Computed values

At the HSE06 level, a (0001)-oriented film of Au$_{3}$Mn (roughly 9 Å in thickness, outermost Au sites occupied by Pt) (remark: doubtful) shows a density of states within about 0.2 eV of the Fermi energy of 0.315 states/eV per atom and a degree of spin polarisation around E$_{F}$ of 9.67 %. According to LDA, the (11-20) surface of GaAlBi2 in R3m (6.7 Å film) has a density of states within about 0.2 eV of the Fermi energy of 0.119 states/eV per atom.